DFT results

We ran r2SCAN+rVV10 on glassy Al–Si–Zr–O (18.2 at.% Al, 13.8 at.% Si, 4.4 at.% Zr and 63.6 at.% O) (remark: a learned potential made the glass) and found that its average Born dynamical charge of aluminum is 2.79 e, its average Born dynamical charge of oxygen is -1.80 e, its average Born dynamical charge of silicon is 3.26 e and its average Born dynamical charge of zirconium is 4.37 e.
We ran r2SCAN+rVV10 on amorphous As15Ge9Te56S20 (remark: a learned potential made the glass; this method failed its lab check; its conductivities tend to be low) and found that its AF thermal conductivity at 100 K is 0.122 W/m-K, its AF thermal conductivity at 150 K is 0.127 W/m-K, its AF thermal conductivity at 200 K is 0.128 W/m-K, its AF thermal conductivity at 250 K is 0.129 W/m-K, its AF thermal conductivity at 400 K is 0.130 W/m-K and its AF thermal conductivity at 500 K is 0.131 W/m-K.